Simulation summary

| compound | symmetry | case | functional | calculated smallest direct gap [eV] |
|---|---|---|---|---|
| Sc2GeO4 | No. 166 | P = 3 GPa | DFT (LDA) | 2.168 |